r²SCAN gives V3B2 on Ga2AsP(001) an areal energy density of the interface of 1.05 J/m².
r²SCAN predicts that TiGa3 on In2AsP (110) has an areal energy density of the interface of 1.05 J/m².
r²SCAN predicts that La on AlSb (110) has an areal energy density of the interface of -2.87 J/m².
r²SCAN gives Ta2B on F-terminated diamond(111) an areal energy density of the interface of -2.28 J/m².
r²SCAN predicts that HfSn on Ge (001) has an areal energy density of the interface of 0.32 J/m².
r²SCAN predicts that Rh on 4H-SiC (0001) has an areal energy density of the interface of -0.27 J/m².
r²SCAN gives Hf5Si3 on Si(001), with segregated Sb an areal energy density of the interface of 0.93 J/m².
r²SCAN predicts that VSi2 on Si(110), with segregated Sr has an areal energy density of the interface of 1.37 J/m².
r²SCAN predicts that ErS on 3C-SiC(110) has an areal energy density of the interface of 2.03 J/m².
r²SCAN predicts that Ta3Sn on Si (111) has an areal energy density of the interface of 0.40 J/m².
r²SCAN gives TaC on AlP (001) an areal energy density of the interface of 1.02 J/m².
r²SCAN gives PdIn on InAs(001) an areal energy density of the interface of 0.77 J/m².